Computed values

crystal & symmetry & theory & calculated band gap [eV] \\
\hline
NaLa2TlSe2S2 & P2/m & WC & 1.26 \\